First-principles data

| compound | symmetry | system | method | remark | result | lab value |
|---|---|---|---|---|---|---|
| Au2BrI | Cmme, #67 | Zn atom occupying an Au lattice site (6-fold site), substituted fraction x = 1/16 | rVV10 | - | calculated widest gap near the Fermi level 0.734 eV; calculated gap between filled and empty levels 0.000 eV | - |
| Mg2Pb2SnS5 | C2/m, #12 | Ag atom occupying a Mg lattice site, substituted fraction x = 1/6 | rev-vdW-DF2 | - | calculated widest gap near the Fermi level 0.362 eV; calculated gap between filled and empty levels 0.000 eV | - |
| beta-V2O5 | P21/m | Ni substituting for V (4-fold site), 1 in 8 | PBEsol+SOC | - | net spin moment of the cell 0.999 μB; largest spin moment on one atom 0.596 μB; largest orbital moment on one atom, in size 0.005 μB | - |
| gersdorffite-P213 (NiAsS) | - | neutral Ni-on-As antisite, calculated in a cell of 24 atoms | LDA | - | density of states within about 0.4 eV of the Fermi level 0.632 states/eV per atom; net spin moment of the cell 0.000 μB; largest spin moment on one atom 0.000 μB | - |
| Zn5S2SeTe2 | I-4m2 | (100) surface, 6.1 Å film | HISS | - | calculated band gap 2.50 eV | - |
| sphalerite-type CdSe | - | - | DD-r2SCANH | - | calculated band gap 1.82 eV | band gap 1.7 eV (sphalerite, 300 K, direct) |
| BaSr4Ca (101) surface | P4/mmm, #123 | 13.3 Å thick film | PBEsol | - | work function 2.54 eV | - |
| SrMg2PtGa | I4mm, #107 | - | PBEsol | - | calculated band gap 0.00 eV | - |
| BaSnO3 | R-3, #148 | neutral Ba vacancy, vs. pure elements, 40 atoms/cell | OFR2 | doubtful: it includes the strain energy of another functional's geometry | defect formation energy 7.92 eV | - |
| Zr2Ta3Si4 | P21/c | (010) surface, 13.6 Å film | HSE06 | - | density of states within about 0.2 eV of the Fermi level 0.334 states/eV per atom | - |
| NiAuSn3 (100) surface | P2_1/c, #14 | 13.1 Å thick film | r2SCAN+rVV10 | doubtful | density of states within about 0.2 eV of the Fermi level 0.422 states/eV per atom | - |
| SrYIr4 | F-43m, #216 | - | HSE06 | - | density of states within about 0.4 eV of the Fermi level 0.579 states/eV per atom | - |